First-principles data

We ran PBEsol on orthorhombic Zn7S6Se in No. 44 (-1.5% biaxial strain in the (001) plane) and found that its electron effective mass m* is 0.16 m_0.
We ran PW91 on CaCu5-type lanthanum pentanickel (+1.6% biaxial strain in the (0001) plane, other dimensions held) and found that its total magnetic moment per atom is 0.2 μB/atom.
When cubic NbFeCoSi in No. 216 (+3% uniaxial strain along [110], other dimensions held) is calculated with PBEsol (remark: doubtful), the E_strain is 11.03 meV/atom.
We ran PBEsol on cubic niobium phosphide in No. 225 and found that its ΔHf is -0.7 eV per atom.
When monoclinic Ge2SiN4 in No. 6 (+2% uniaxial strain along [010], other dimensions held) is calculated with LDA, the σ_uniaxial (tensile > 0) is 8.831 GPa.
In the lab, GaSe (P-6m2) shows a = 3.755 Å (ε). In the lab, GaSe (hexagonal) shows a density of 5.03 g/cm³ (300 K). We ran PBE+D3(BJ) on 2H epsilon-gallium selenide and found that its unit cell dimension a is 3.773 angstrom, its cell length c is 15.85 angstrom, its theoretical density is 5.056 g/cm^3, its ⟨dNN⟩ is 2.460 angstrom and its shortest distance between gallium and a neighbouring atom is 2.443 angstrom.
We ran r2SCAN on cubic niobium nitride in No. 225 and found that its DOS within ~0.2 eV of EF is 0.504 states/eV per atom and its average electron speed at the Fermi level is 8.104 10⁵ m/s.
When trigonal HgCdSe2 in No. 156 (at 1 GPa) is calculated with PBEsol+D3(BJ), the average volume per atom is 27 Å³ per atom.